Relaxed structures from a DFT study of interstitial O near the interface of amorphous HfO2 on amorphous Al2O3

They can include metastable forms and reference structures, such as a clean host or a free molecule. Learned potentials proposed many of the starting structures, and made any amorphous part.

A periodic cell (Al52Hf40O159, charge +1, net moment 1 μB), relaxed in r2SCAN:
251
Lattice="11 0 0 0 11 0 0 0 23.3476" pbc="T T T"
Al 3.316 7.163 0.017
O 0.764 4.518 0.147
Hf 0.062 6.554 0.236
Hf 1.205 9.496 0.338
Hf 4.701 2.303 0.443
O 2.434 0.164 0.549
O 9.683 3.087 0.511
O 3.76 5.455 0.532
O 7.123 7.262 0.636
Hf 8.184 1.849 0.821
Hf 4.516 9.993 0.968
O 10.067 8.235 1.145
Hf 8.077 8.944 1.089
O 1.756 7.601 1.168
O 4.426 7.83 1.33
O 8.599 10.985 1.491
O 7.493 4.977 1.585
O 0.989 1.931 1.677
Hf 5.369 5.822 1.833
O 6.319 9.829 1.79
O 4.415 1.165 2.022
O 5.074 3.764 1.957
O 10.207 5.657 2.024
Hf 0.07 3.765 2.135
O 0.906 9.834 2.363
O 7.08 1.773 2.65
O 3.463 9.937 2.673
Hf 2.343 0.712 2.753
O 1.662 4.386 3.013
Hf 2.905 7.998 3.063
Hf 10.681 8.289 3.133
O 8.435 9.019 3.168
Hf 8.432 5.258 3.327
O 3.921 6.283 3.332
Hf 7.373 10.88 3.353
O 9.533 3.472 3.517
O 6.592 6.455 3.492
Hf 5.268 2.623 3.655
O 1.202 7.14 3.687
O 3.458 1.818 4.14
O 9.409 6.953 4.187
O 7.069 3.974 4.338
O 1.233 0.849 4.437
O 8.937 0.54 4.498
O 4.476 4.21 4.604
Hf 2.572 5.161 4.565
Hf 7.438 7.932 4.724
O 6.326 9.745 4.713
Hf 8.36 2.499 5.025
O 3.177 8.501 4.98
O 10.758 9.135 4.956
O 6.412 1.567 5.17
Hf 10.738 0.082 5.459
O 1.863 3.518 5.554
Hf 5.689 5.55 5.597
O 7.72 6.049 5.752
O 5.722 7.578 5.849
O 1.285 6.051 6.021
Hf 4.617 9.283 6.003
O 4.147 0.264 6.098
Hf 2.592 1.633 6.075
O 10.016 5.073 6.121
Hf 10.467 7.178 6.084
O 10.263 2.073 6.167
O 8.554 8.607 6.222
O 3.782 5.834 6.458
O 1.404 0.014 6.819
O 8.06 3.151 6.894
O 4.296 2.82 7.008
Hf 0.6 4.125 6.997
Hf 5.623 1.247 7.18
O 0.86 8.213 7.287
O 9.89 10.611 7.405
O 7.694 0.796 7.52
O 6.219 5.029 7.509
Hf 8.367 5.087 7.465
Hf 2.513 6.949 7.562
Hf 7.906 9.814 7.604
O 5.855 10.092 7.695
O 1.582 2.432 7.829
O 3.652 8.687 7.828
O 9.532 6.906 7.857
Hf 9.403 1.77 8.05
Hf 0.66 9.945 8.337
O 10.025 3.784 8.401
O 1.44 5.371 8.39
Hf 4.81 4.062 8.589
O 3.87 0.782 8.694
O 5.963 2.412 8.907
O 3.943 6.032 9.302
O 10.992 0.81 9.357
O 8.421 9.242 9.399
Hf 4.3 9.899 9.389
O 8.287 5.453 9.522
Hf 2.202 1.685 9.614
O 3.13 3.584 9.678
O 2.115 10.345 9.769
Hf 9.366 7.279 9.85
O 1.893 7.419 9.887
O 10.988 8.615 9.903
O 8.808 2.121 9.966
O 5.851 8.425 10.017
Hf 2.06 5.245 10.29
O 0.761 3.728 10.514
Hf 9.506 3.992 10.47
O 5.85 10.931 10.453
Hf 5.61 1.906 10.847
O 5.558 4.042 10.783
O 10.462 5.912 10.908
Hf 4.664 7.075 10.894
O 3.636 8.818 11.116
Hf 7.273 9.61 11.098
O 3.726 1.571 11.232
Hf 10.194 0.856 11.273
Hf 1.522 8.989 11.393
O 8.38 7.837 11.52
O 1.294 1.465 11.586
O 8.267 0.265 11.79
O 8.235 4.379 12.042
O 3.118 6.069 11.963
O 10.141 2.701 12.088
Al 6.513 4.684 12.084
O 6.178 6.447 12.083
O 0.008 10.189 12.098
Al 0.856 3.17 12.211
O 0.395 7.579 12.514
Al 2.776 1.258 12.723
O 6.504 2.123 12.664
Al 10.503 6.073 12.683
Al 7.488 7.318 13.015
O 6.851 9.091 13.029
O 0.629 4.788 13.058
O 2.192 10.523 13.198
Al 8.164 1.355 13.321
O 2.249 2.951 13.34
O 1.584 7.92 13.28
O 4.31 0.685 13.618
O 8.965 6.237 13.566
O 9.856 0.757 13.695
Al 2.937 6.627 13.689
O 6.552 4.533 13.879
Al 0.377 10.708 13.885
Al 8.321 4.511 14.038
O 3.769 8.249 13.955
Al 5.67 1.599 14.181
O 8.647 2.804 14.326
Al 3.658 10.066 14.255
O 7.056 0.519 14.514
O 4.446 5.899 14.491
Al 1.546 4.103 14.668
Al 6.881 9.766 14.684
O 6.804 7.292 14.774
O 0.904 1.224 14.89
Al 10.248 2.123 14.938
O 2.019 5.831 15.053
Al 5.004 7.58 15.069
Al 5.389 4.604 15.18
O 10.853 9.669 15.218
O 10.855 3.828 15.325
O 5.234 2.792 15.43
O 5.257 9.557 15.364
O 8.261 9.198 15.628
O 8.427 5.181 15.824
O 3.135 10.847 15.769
Al 8.228 7.333 15.933
Al 2.232 1.361 16.042
O 2.429 3.215 15.982
O 10.001 7.078 16.178
O 9.693 1.226 16.355
Al 10.251 5.18 16.436
Al 9.364 10.428 16.371
Al 0.085 8.456 16.483
O 4.36 7.366 16.695
Al 2.28 6.251 16.807
O 5.87 4.9 16.905
Al 4.386 10.317 17.021
O 1.652 7.921 17.135
Al 5.534 2.39 17.203
O 0.738 5.502 17.338
O 5.353 0.721 17.422
O 7.272 2.854 17.39
Al 7.654 4.662 17.364
O 7.383 7.187 17.513
Al 8.548 1.665 17.591
O 10.375 9.677 17.639
O 8.05 10.985 17.624
O 2.524 1.564 17.747
Al 2.561 3.4 17.782
O 9.608 4.384 17.949
O 3.214 5.189 17.894
Al 5.639 7.641 17.856
O 5.534 9.348 18.08
O 2.972 10.082 18.188
O 4.425 3.179 18.429
Al 4.919 4.993 18.473
Al 2.143 8.662 18.676
Al 6.88 10.289 18.709
O 1.19 3.549 18.946
Al 0.181 5.051 19.028
O 7.643 5.142 19.096
Al 2.71 0.515 19.248
O 9.161 2.071 19.163
O 5.34 6.589 19.201
Al 10.717 10.377 19.239
Al 8.033 6.994 19.296
O 0.877 0.642 19.538
O 9.753 6.9 19.511
O 7.664 8.884 19.523
Al 8.844 3.858 19.611
O 0.716 8.998 19.68
O 1.147 6.269 19.944
O 3.092 7.927 19.936
O 6.734 0.451 20.12
Al 1.018 2.308 20.197
O 2.77 1.997 20.294
O 5.382 4.444 20.284
Al 3.997 3.217 20.396
O 9.48 10.792 20.403
Al 0.036 7.569 20.456
O 3.805 10.655 20.535
Al 8.296 1.295 20.557
O 10.299 4.256 20.551
Al 2.713 6.321 20.775
O 7.877 3.066 20.901
Al 5.742 6.104 21.001
O 7.286 6.996 21.027
O 3.003 4.542 21.12
Al 3.999 8.903 21.141
Al 7.263 8.74 21.227
Al 5.302 0.326 21.267
O 5.09 2.256 21.431
O 5.677 9.391 21.569
Al 6.405 3.503 21.66
O 4.338 6.979 21.727
O 0.489 2.417 21.907
Al 9.567 10.634 22.147
O 0.091 8.104 22.169
O 8.502 1.018 22.332
Al 10.39 3.877 22.348
O 6.394 5.112 22.436
O 1.949 6.356 22.419
O 8.411 9.319 22.448
O 9.454 5.551 22.725
O 3.123 8.976 22.778
Al 2.516 4.57 22.895
O 0.101 10.968 22.902
O 5.173 0.411 23.046
O 2.832 2.806 23.232
Al 1.356 1.552 23.282
O 6.637 2.733 23.317
Al 7.79 5.746 23.33

A periodic cell (Al52Hf40O159, charge +2, net moment 2 μB), relaxed in r2SCAN:
251
Lattice="11 0 0 0 11 0 0 0 23.3476" pbc="T T T"
Al 3.328 7.151 0.003
O 0.769 4.514 0.136
Hf 0.078 6.554 0.207
Hf 1.211 9.48 0.331
Hf 4.694 2.308 0.441
O 9.686 3.106 0.501
O 3.77 5.439 0.527
O 2.436 0.151 0.552
O 7.154 7.286 0.635
Hf 8.181 1.882 0.809
Hf 4.534 9.98 0.945
O 10.097 8.241 1.142
Hf 8.106 8.963 1.075
O 1.768 7.588 1.172
O 4.441 7.807 1.324
O 8.596 0.024 1.502
O 7.491 4.982 1.52
O 0.982 1.907 1.668
Hf 5.375 5.803 1.817
O 6.338 9.831 1.776
O 4.408 1.179 2.034
O 5.084 3.764 1.977
O 10.243 5.679 2.024
Hf 0.101 3.743 2.105
O 0.927 9.798 2.382
O 3.486 9.924 2.649
Hf 2.321 0.673 2.749
O 7.08 1.819 2.668
O 1.693 4.362 2.982
Hf 2.952 7.982 3.042
Hf 10.73 8.226 3.125
Hf 8.477 5.255 3.209
O 8.476 9.046 3.151
Hf 7.402 10.919 3.321
O 3.973 6.267 3.355
O 9.542 3.471 3.473
O 6.638 6.451 3.507
Hf 5.21 2.574 3.651
O 1.267 7.083 3.687
O 3.422 1.787 4.145
O 9.369 6.928 4.2
O 1.201 0.838 4.431
O 8.926 0.569 4.516
O 7.176 4.121 4.457
O 4.463 4.171 4.606
Hf 2.53 5.18 4.552
Hf 7.449 7.995 4.657
O 6.324 9.763 4.673
O 10.775 9.105 4.936
O 3.225 8.504 4.954
Hf 8.378 2.547 5.054
O 6.402 1.646 5.188
Hf 10.721 0.06 5.454
O 1.839 3.526 5.549
Hf 5.646 5.537 5.542
O 7.678 6.233 5.928
O 5.785 7.573 5.87
O 1.194 6.028 6.018
Hf 4.629 9.304 6.007
O 4.148 0.265 6.091
Hf 2.572 1.64 6.089
O 9.884 5.087 6.13
Hf 10.398 7.201 6.122
O 10.255 2.099 6.176
O 8.564 8.65 6.183
O 3.745 5.895 6.361
O 1.393 0.018 6.819
O 4.274 2.822 7.032
O 8.043 3.129 6.951
Hf 0.549 4.116 6.981
Hf 5.62 1.258 7.191
O 0.829 8.209 7.289
O 9.887 10.613 7.407
O 7.688 0.78 7.541
O 6.184 5.013 7.46
Hf 2.479 6.95 7.541
Hf 8.329 5.048 7.575
Hf 7.905 9.805 7.618
O 5.854 10.088 7.685
O 1.55 2.448 7.828
O 3.639 8.684 7.807
O 9.481 6.915 7.895
Hf 9.397 1.756 8.069
O 10.004 3.798 8.421
O 1.437 5.351 8.367
Hf 0.658 9.952 8.351
Hf 4.809 4.049 8.624
O 3.854 0.773 8.676
O 5.962 2.402 8.922
O 3.942 6.024 9.281
O 10.991 0.799 9.366
O 8.427 9.254 9.416
Hf 4.291 9.891 9.383
Hf 2.195 1.686 9.618
O 8.262 5.438 9.572
O 3.12 3.582 9.673
O 2.116 10.342 9.771
Hf 9.374 7.294 9.886
O 1.891 7.417 9.857
O 10.989 8.617 9.909
O 8.813 2.114 9.979
O 5.851 8.418 10.004
Hf 2.047 5.248 10.279
O 5.837 10.924 10.446
O 0.762 3.721 10.517
Hf 9.515 3.976 10.509
O 5.556 4.036 10.786
Hf 5.617 1.892 10.868
O 10.465 5.905 10.916
Hf 4.669 7.064 10.884
O 3.637 8.806 11.104
Hf 7.26 9.61 11.109
O 3.725 1.57 11.222
Hf 10.192 0.844 11.294
Hf 1.528 8.985 11.401
O 8.375 7.842 11.534
O 1.298 1.458 11.584
O 8.255 0.264 11.797
O 3.112 6.07 11.946
O 10.153 2.695 12.101
O 8.234 4.362 12.058
Al 6.511 4.674 12.096
O 6.179 6.438 12.079
O 0.013 10.179 12.104
Al 0.87 3.163 12.217
O 0.411 7.562 12.5
Al 2.783 1.25 12.722
O 6.504 2.125 12.677
Al 10.509 6.066 12.699
Al 7.481 7.311 13.025
O 6.837 9.086 13.032
O 0.639 4.781 13.058
O 2.198 10.515 13.196
Al 8.162 1.348 13.338
O 2.261 2.943 13.342
O 1.586 7.916 13.281
O 4.321 0.673 13.602
O 8.965 6.23 13.567
O 9.86 0.752 13.69
Al 2.941 6.62 13.684
O 6.551 4.527 13.888
O 3.773 8.243 13.95
Al 0.383 10.703 13.893
Al 8.32 4.505 14.054
Al 5.668 1.591 14.192
O 8.649 2.796 14.335
Al 3.667 10.06 14.255
O 7.054 0.511 14.524
O 4.448 5.889 14.482
Al 1.551 4.103 14.671
Al 6.878 9.758 14.69
O 6.804 7.288 14.777
O 0.907 1.222 14.889
Al 10.253 2.12 14.941
O 2.024 5.83 15.05
Al 5.002 7.57 15.068
Al 5.384 4.595 15.186
O 10.854 9.664 15.219
O 10.857 3.827 15.324
O 5.232 2.78 15.443
O 5.254 9.55 15.368
O 8.261 9.194 15.63
O 8.43 5.179 15.829
O 3.15 10.86 15.763
Al 8.231 7.33 15.936
Al 2.235 1.365 16.041
O 2.434 3.216 15.981
O 10.004 7.073 16.175
O 9.696 1.221 16.355
Al 10.257 5.181 16.436
Al 9.362 10.423 16.376
Al 0.088 8.451 16.482
O 4.354 7.348 16.692
Al 2.294 6.254 16.804
O 5.87 4.901 16.907
Al 4.386 10.318 17.022
O 1.655 7.92 17.134
Al 5.541 2.381 17.215
O 0.749 5.499 17.334
O 7.276 2.857 17.396
Al 7.653 4.67 17.369
O 5.374 0.707 17.454
O 7.382 7.184 17.512
Al 8.552 1.666 17.592
O 10.373 9.667 17.638
O 8.054 10.985 17.632
O 2.534 1.565 17.745
Al 2.565 3.401 17.779
Al 5.637 7.636 17.848
O 3.217 5.188 17.903
O 9.615 4.396 17.955
O 5.522 9.339 18.075
O 2.972 10.084 18.182
O 4.427 3.175 18.431
Al 4.923 4.99 18.473
Al 2.146 8.663 18.671
Al 6.855 10.305 18.698
O 1.196 3.544 18.945
Al 0.191 5.042 19.019
O 7.644 5.151 19.104
Al 2.711 0.513 19.244
O 9.161 2.079 19.164
O 5.349 6.591 19.202
Al 10.717 10.376 19.231
Al 8.024 7.007 19.3
O 0.877 0.641 19.529
O 9.739 6.931 19.521
O 7.627 8.887 19.526
Al 8.845 3.865 19.611
O 0.724 9.006 19.68
O 1.14 6.269 19.943
O 3.094 7.924 19.93
O 6.731 0.452 20.13
Al 1.018 2.302 20.19
O 2.769 1.988 20.299
O 5.38 4.444 20.277
Al 3.995 3.212 20.384
Al 0.038 7.578 20.446
O 9.48 10.798 20.394
O 10.303 4.261 20.547
O 3.811 10.648 20.534
Al 8.293 1.302 20.554
Al 2.712 6.316 20.76
O 7.878 3.075 20.907
Al 5.74 6.107 20.989
O 3.003 4.539 21.112
O 7.293 7 21.059
Al 4.002 8.9 21.136
Al 7.258 8.753 21.235
Al 5.298 0.334 21.269
O 5.085 2.26 21.431
Al 6.396 3.51 21.649
O 5.672 9.394 21.61
O 4.338 6.978 21.723
O 0.486 2.411 21.901
Al 9.581 10.652 22.133
O 0.115 8.112 22.166
O 8.514 1.033 22.334
Al 10.394 3.876 22.331
O 6.372 5.118 22.429
O 1.957 6.349 22.415
O 8.427 9.335 22.442
O 9.465 5.565 22.714
O 3.126 8.966 22.78
Al 2.52 4.561 22.881
O 0.111 10.965 22.905
O 5.168 0.427 23.052
O 2.825 2.798 23.231
Al 1.356 1.534 23.267
O 6.626 2.744 23.314
Al 7.784 5.79 23.258

A periodic cell (Al52Hf40O159, charge -1, net moment 1 μB), relaxed in r2SCAN:
251
Lattice="11 0 0 0 11 0 0 0 23.3476" pbc="T T T"
Al 3.318 7.164 0.014
O 0.768 4.519 0.153
Hf 0.059 6.559 0.254
Hf 1.201 9.507 0.345
Hf 4.703 2.302 0.448
O 2.426 0.174 0.527
O 9.682 3.081 0.514
O 3.767 5.454 0.522
O 7.137 7.259 0.629
Hf 8.176 1.849 0.812
Hf 4.527 9.992 0.965
Hf 8.078 8.947 1.093
O 1.759 7.608 1.161
O 10.068 8.236 1.155
O 4.438 7.828 1.318
O 8.61 10.987 1.462
O 7.492 4.97 1.596
O 1.002 1.945 1.684
O 6.327 9.832 1.791
Hf 5.367 5.821 1.853
O 4.412 1.153 2.011
O 5.071 3.76 1.956
O 10.201 5.649 2.018
Hf 0.084 3.778 2.162
O 0.888 9.864 2.351
O 7.063 1.763 2.606
O 3.442 9.936 2.636
Hf 2.353 0.724 2.766
O 1.652 4.416 3.052
Hf 2.91 7.996 3.067
Hf 10.673 8.331 3.158
O 8.452 9.038 3.167
O 3.914 6.276 3.313
Hf 8.436 5.265 3.352
Hf 7.391 10.897 3.378
O 9.553 3.482 3.537
O 6.602 6.467 3.483
Hf 5.291 2.628 3.667
O 1.195 7.179 3.694
O 3.48 1.831 4.138
O 9.429 6.965 4.183
O 7.091 3.959 4.336
O 1.266 0.846 4.449
O 8.976 0.547 4.481
O 4.511 4.224 4.604
Hf 2.607 5.168 4.622
Hf 7.465 7.935 4.736
O 6.348 9.744 4.702
O 3.225 8.536 4.941
O 10.786 9.15 4.982
O 6.458 1.542 5.13
Hf 8.398 2.497 5.053
Hf 10.779 0.099 5.508
O 1.906 3.522 5.576
Hf 5.715 5.548 5.633
O 7.752 6.041 5.728
O 5.77 7.584 5.87
Hf 4.643 9.28 6.029
O 4.173 0.256 6.068
Hf 2.632 1.633 6.119
O 10.066 5.106 6.135
O 1.331 6.065 6.057
Hf 10.536 7.195 6.111
O 10.285 2.078 6.167
O 8.576 8.621 6.216
O 3.815 5.882 6.427
O 1.419 0.016 6.847
O 8.111 3.186 6.895
O 4.334 2.798 6.989
Hf 0.653 4.151 7.04
Hf 5.652 1.224 7.181
O 0.927 8.209 7.341
O 9.914 10.617 7.418
O 7.745 0.831 7.459
O 6.272 4.979 7.49
Hf 8.423 5.119 7.477
Hf 7.935 9.846 7.592
Hf 2.577 6.948 7.678
O 5.898 10.125 7.664
O 1.595 2.436 7.836
O 3.708 8.709 7.834
O 9.574 6.949 7.862
Hf 9.43 1.819 8.076
O 10.069 3.832 8.418
O 1.549 5.313 8.414
Hf 0.654 9.931 8.405
Hf 4.881 4.018 8.63
O 3.843 0.774 8.653
O 5.993 2.319 8.914
O 4.176 5.902 9.231
O 10.988 0.854 9.346
O 8.41 9.31 9.397
O 8.326 5.499 9.513
Hf 4.241 9.921 9.451
Hf 2.216 1.656 9.616
O 3.176 3.514 9.687
O 2.107 10.344 9.779
O 2.317 7.291 9.875
Hf 9.39 7.352 9.885
O 10.998 8.642 9.934
O 8.822 2.216 9.955
O 5.813 8.471 9.984
Hf 2.23 5.269 10.345
O 5.814 10.941 10.424
Hf 9.543 4.111 10.53
O 0.747 3.924 10.613
O 5.648 3.971 10.743
Hf 4.564 7.144 10.815
Hf 5.598 1.891 10.882
O 10.389 6.062 11.044
Hf 7.235 9.635 11.079
Hf 10.145 0.917 11.242
O 3.627 8.925 11.24
O 3.713 1.496 11.26
O 8.327 7.901 11.49
Hf 1.427 8.832 11.461
O 1.27 1.537 11.56
O 8.196 0.332 11.76
O 8.189 4.412 12.034
O 3.547 5.701 11.961
O 6.153 6.512 12.022
O 10.964 10.29 12.016
O 10.117 2.718 12.109
Al 6.462 4.763 12.056
Al 0.809 3.244 12.247
O 1.624 6.932 12.383
Al 2.683 1.242 12.724
O 6.416 2.076 12.725
Al 10.697 6.357 12.795
Al 7.465 7.338 12.979
O 0.078 8.095 12.998
O 6.818 9.114 13.014
O 0.44 4.761 13.208
O 2.081 10.406 13.191
Al 8.082 1.333 13.348
O 2.207 2.981 13.347
O 8.942 6.316 13.585
Al 2.953 6.442 13.568
O 4.169 0.656 13.676
O 9.745 0.704 13.74
Al 0.265 10.641 13.834
Al 8.341 4.543 13.949
O 6.549 4.56 13.852
O 3.555 8.146 13.98
Al 5.573 1.53 14.204
Al 3.529 9.986 14.243
O 8.613 2.814 14.307
O 4.423 5.846 14.529
O 6.972 0.472 14.55
Al 1.46 4.09 14.693
Al 6.815 9.702 14.687
O 0.865 1.202 14.813
O 6.718 7.326 14.761
Al 10.198 2.099 14.922
O 1.996 5.812 15.028
Al 4.892 7.544 15.041
Al 5.405 4.57 15.16
O 5.147 9.502 15.311
O 10.802 9.703 15.277
O 5.217 2.771 15.435
O 10.818 3.755 15.437
O 8.214 9.173 15.633
O 8.405 5.184 15.818
O 3.029 10.773 15.777
Al 8.202 7.278 15.863
Al 2.162 1.324 16.013
O 2.389 3.176 15.973
O 9.975 7.062 16.197
O 9.684 1.212 16.366
Al 10.232 5.17 16.441
Al 9.329 10.412 16.358
Al 0.038 8.448 16.499
O 4.276 7.335 16.696
Al 2.294 6.256 16.77
O 5.848 4.884 16.901
Al 4.32 10.284 16.991
O 1.613 7.914 17.138
Al 5.516 2.365 17.196
O 0.738 5.499 17.33
O 5.3 0.69 17.393
O 7.252 2.847 17.4
Al 7.626 4.671 17.355
O 7.353 7.156 17.48
Al 8.535 1.661 17.584
O 8.005 10.994 17.606
O 2.48 1.532 17.729
O 10.311 9.656 17.666
Al 2.53 3.373 17.757
Al 5.607 7.606 17.81
O 3.19 5.158 17.879
O 9.601 4.399 17.971
O 5.504 9.318 18.021
O 2.947 10.059 18.204
O 4.404 3.15 18.425
Al 4.889 4.971 18.458
Al 2.109 8.641 18.676
Al 6.827 10.285 18.668
O 1.174 3.53 18.942
Al 0.177 5.035 19.01
O 7.622 5.14 19.093
Al 2.681 0.502 19.24
O 9.155 2.062 19.156
O 5.309 6.575 19.175
Al 10.687 10.362 19.244
Al 8.005 7.002 19.264
O 0.85 0.628 19.548
O 9.718 6.921 19.519
O 7.624 8.893 19.49
Al 8.83 3.857 19.605
O 0.694 8.989 19.691
O 1.119 6.257 19.949
O 3.066 7.917 19.938
O 6.702 0.446 20.093
Al 0.995 2.298 20.198
O 2.748 1.985 20.285
O 5.354 4.439 20.275
Al 3.974 3.207 20.385
O 9.451 10.781 20.405
Al 8.27 1.285 20.536
Al 0.009 7.559 20.464
O 3.787 10.65 20.531
O 10.286 4.239 20.556
Al 2.694 6.313 20.772
O 7.841 3.052 20.867
Al 5.735 6.101 20.979
O 7.262 7.01 20.993
O 2.981 4.534 21.114
Al 3.984 8.896 21.136
Al 7.25 8.749 21.203
Al 5.284 0.324 21.258
O 5.071 2.252 21.42
Al 6.386 3.502 21.645
O 5.663 9.391 21.554
O 4.332 6.973 21.714
O 0.49 2.417 21.914
O 0.075 8.093 22.174
Al 9.543 10.639 22.152
O 8.478 1.024 22.312
Al 10.391 3.879 22.359
O 6.411 5.114 22.408
O 1.948 6.356 22.419
O 8.39 9.318 22.44
O 9.453 5.548 22.727
O 3.123 8.974 22.773
Al 2.516 4.574 22.896
O 0.082 10.962 22.898
O 5.179 0.412 23.037
O 2.837 2.812 23.231
Al 1.359 1.563 23.29
O 6.629 2.74 23.299
Al 7.79 5.731 23.344
